DFT results

α-quartz SiO2(10-10) at a vicinal silanol density of 7.6 nm⁻², reaction O-H* + SiH3(NiPr2) → O-SiH3* + HNiPr2 (first ligand exchange), 1.31 nm² cell by HSE06-D3(BJ)//r2SCAN+rVV10 (remark: r2SCAN+rVV10 missed its lab check on barriers) → reaction barrier starting from an intermediate, E_act 0.11 eV, ETS relative to separated reactants -0.62 eV, reverse barrier from the adsorbed products 0.40 eV, ΔE‡_overall, largest rise from any state to a subsequent one, desorption step included 0.36 eV
hydroxylated m-ZrO2(-111) (4.5 bridging OH nm⁻²), reaction O-H* + Zr(MeCp)2Me(OMe) → O-Zr(MeCp)2(OMe)* + CH4 (first ligand exchange), 1.33 nm² cell by r2SCAN+rVV10 (remark: this method missed its lab check on barriers) → E(TS) − E(adsorbed reactants) 0.61 eV, TS energy relative to isolated reactants -1.20 eV, reverse barrier from the adsorbed products 1.90 eV, effective activation barrier E_eff (maximum height of any state above any preceding state, desorption included) 0.61 eV
(0001)-oriented LaF3 surface, ligand transfer F* + GaCl3 → Cl* + GaFCl2, which hands Cl to a top La atom (originally bonded to 9 F), 1.33 nm² cell by RPBE//r2SCAN+rVV10 (remark: r2SCAN+rVV10 missed its lab check on barriers; a higher saddle may lie on the way; a lower path may exist) → forward activation barrier starting from the adsorbed reactant 1.23 eV, transition state energy with respect to the separated reactants 0.75 eV, reverse barrier from the adsorbed products 0.16 eV
amorphous La2Si2O7, reaction Si-O + H2 → Si-H + H-O of one molecule with one Si-O bond, at one 1.63 Å bond picked for a low transition state, with the attacked Si bonded to 4 O, and the leaving O to 1 Si and 2 La at angles of 99° and 124° to the bond by PBE0-D3(BJ) on r2SCAN+rVV10 geometries (remark: barely checked against measurements; a learned potential made the glass; other bonds change too; probably about 0.2 eV too low, to judge by coupled cluster on molecules; the search is unsure in glasses with a metal; the highest of 2 saddles; includes the molecule's move from another atom, where it may react more easily; a higher saddle may lie on the way) → activation energy Ea from the lowest-energy pre-reaction state at the bond 0.69 eV
H-Ge(100) surface (2×1, 1 H on each dimer atom), etch step (*Ge)GeH3 + *Ge-H → *Ge + *Ge + GeH4(g) (GeH4 leaving, with a neighbour's H; once the site has reacted with 2 H2), 1.28 nm² cell by HSE06-D3(BJ)//r2SCAN+rVV10 (remark: r2SCAN+rVV10 missed its lab check on barriers) → activation energy barrier 1.55 eV, ΔE_overall (maximum of later-state minus earlier-state energy, incl. desorption) 1.59 eV
Ru(10-10) with 1.1×10¹⁴ cm⁻² O adsorbed on the terrace, etch step *RuO3 + *O → RuO4(g) (the Ru is an adatom, and takes O from the terrace), 0.92 nm² cell by r2SCAN+rVV10 (remark: not checked against measurements; a higher saddle may lie on the way; r2SCAN+rVV10's magnetism here may be an artefact; the saddle may be that of another motion) → forward activation energy 0.68 eV, max_(i<j) (Ej − Ei) along the reaction path, including desorption 7.84 eV
amorphous Si3N4 with 4.3 NH2 and 4.3 NH per nm², etch step (*N)2(*NH)Si(NH2) + HF(g) → (*N)2SiF(NH2)···*NH2 (HF adding across the Si-N back bond (to *NH), with a neighbouring group of the surface as the proton's relay), at the Si that starts bonded to N at 1.71, N at 1.71, N at 1.81 and N at 1.85 Å, 1.16 nm² cell by RPBE//r2SCAN+rVV10 (remark: r2SCAN+rVV10 missed its lab check on barriers; a higher saddle may lie on the way; its edge-sharing tetrahedra may be unusually reactive; one patch of a glass that a learned potential made; one site of one small amorphous model; the saddle covers only a later part of the step; the surface is metastable, as it has a lower form) → E(TS) − E(adsorbed reactants) 1.60 eV
(100) face of silicon in the 2×1 reconstruction, with each dimer passivated by one NH2 and one H and NH2 confined to one side of the row, etch step (*Si)2(*SiH)Si(NH2) + HF(g) + HF(g) → (*Si)2SiF(NH2) + *SiH2 + HF(g) (HF breaking the Si-Si dimer bond, with a second HF as the proton's relay), 1.18 nm² cell by HSE06-D3(BJ)//r2SCAN+rVV10 (remark: r2SCAN+rVV10 missed its lab check on barriers; a higher saddle may lie on the way; the relay never takes the proton) → E(TS) − E(adsorbed reactants) 2.06 eV, TS energy relative to isolated reactants 0.51 eV, back-reaction barrier from an intermediate 2.26 eV
hydroxylated β-Ga2O3(010), with 5.8 terminal OH and 5.8 bridging OH per nm², reaction O-H* + O-Ga(OH)2* → (O)2Ga(OH)* + H2O (condensation; following O-H* + GaMe3 → O-GaMe2* + CH4 and then O-GaMe2* + H2O → O-GaMe(OH)* + CH4 and then O-GaMe(OH)* + H2O → O-Ga(OH)2* + CH4; the grafted Ga is bonded to one O and one OH of the surface), 1.37 nm² cell by rev-vdW-DF2//r2SCAN+rVV10 (remark: not checked against measurements; a higher saddle may lie on the way; may be largely strain) → activation energy barrier (Ea) 0.46 eV, reverse barrier from the adsorbed products 0.03 eV
hydrogen-passivated germanium (001) surface with 2×1 periodicity, reaction GaCH3(g) + H* → GaH(CH3)* (insertion in a surface bond) at a surface Sn atom next to Ge, 2.56 nm² cell by r2SCAN+rVV10 (remark: not checked against measurements) → surface reaction barrier from the adsorbed reactant, E_act 0.24 eV, ETS relative to separated reactants -0.27 eV, reverse activation energy 1.40 eV
otherwise clean silicon (001)-(2×1) surface, reaction GeH3* → GeH2* + H* (decomposition of an adsorbed fragment; the group's H moves to a surface Si atom that is three or more bonds from its site) at the two atoms of one dimer (Si-GeH3 and Ge-H), 2.36 nm² cell by rev-vdW-DF2//r2SCAN+rVV10 (remark: r2SCAN+rVV10 missed its lab check on barriers; a bare dimer is flat rather than buckled in some state; a lower path may exist; a spin crossing wasn't calculated; a structure isn't fully relaxed; may be too high, as neighbouring dimers tilt alike at a saddle) → activation energy barrier (Ea) 0.82 eV, reverse activation energy 0.30 eV
adsorbate-free InP(111)A in its (2×2) phase, reaction H2S(g) → SH* + H* (dissociative adsorption; SH goes to the In atom and H to the P atom) at two bonded surface atoms (bare In and bare P), 1.80 nm² cell by HSE06-D3(BJ)//r2SCAN+rVV10 (remark: r2SCAN+rVV10 missed its lab check on barriers) → surface reaction barrier from the adsorbed reactant, E_act 0.49 eV, ETS relative to separated reactants 0.01 eV, reverse activation energy 1.09 eV
otherwise clean GaAs(111)A-2×2, reaction H2(g) + Cl* → H* + HCl(g) (exchange with a surface group; the molecule's H atom bonds to the surface group's Cl atom, and the rest of the molecule stays on the surface) at a surface Ga atom, a neighbouring As bears H, 1.66 nm² cell by HSE06-D3(BJ)//r2SCAN+rVV10 (remark: not checked against measurements) → surface reaction barrier from the adsorbed reactant, E_act 0.98 eV, ETS relative to separated reactants 0.87 eV, reverse activation barrier with an intermediate as starting state 0.64 eV, ΔE‡_overall, largest rise from any state to a subsequent one, desorption step included 1.30 eV
amorphous SiO2 (OH/Si = 1/6, modeled as Si36O75H6), reaction Si-O + CH3OH → Si-OCH3 + H-O of one molecule with one Si-O bond, mean over 3 typical bonds by r2SCAN+rVV10 (remark: barely checked against measurements; the glass is a bond-switching model; probably about 0.2 eV too low, to judge by coupled cluster on molecules; at some sites a higher saddle may lie on the way) → activation energy Ea from the lowest-energy pre-reaction state at the bond 1.89 eV
H-terminated InN(0001)-(2×2) with N adatoms, reaction SiH4(g) + H* → SiH3* + H2(g) (exchange with a surface group; the molecule's Si atom gives one of its own H atoms to the leaving group, and takes the surface's) at a surface N adatom, 1.30 nm² cell by HSE06-D3(BJ)//r2SCAN+rVV10 (remark: not checked against measurements; a higher saddle may lie on the way) → reaction barrier starting from an intermediate, E_act 3.79 eV, ETS relative to separated reactants 2.12 eV, reverse barrier from the adsorbed products 2.70 eV
α-Al2O3(0001), chlorinated, 5.1 terminal Cl plus 5.1 bridging OH per nm², reaction O-H* + Ti(OiPr)4 → O-Ti(OiPr)3* + iPrOH (first ligand exchange), 1.37 nm² cell by r2SCAN+rVV10 (remark: this method missed its lab check on barriers; a higher saddle may lie on the way; a lower path may exist; the saddle covers only a later part of the step) → reaction barrier starting from an intermediate, E_act 3.31 eV, ETS relative to separated reactants 1.47 eV